ZrAg6F12 (#148) / DFT-r2SCAN / phonon band centre: 179 cm-1 / Debye temperature from the first moment of the phonon density of states: 343 K / widest phononic band gap: 96 cm-1 / ZPVE: 33.3 meV atom⁻¹ / mass-specific isochoric heat capacity at 298 K: 0.450 J g⁻¹ K⁻¹
SrZnOS (Cmc21), at 300 K / DFT-r2SCAN / frequency ω at which the normalized cumulative κ_L reaches 50%: 58 cm-1 / frequency ω at which the normalized cumulative κ_L reaches 90%: 130 cm-1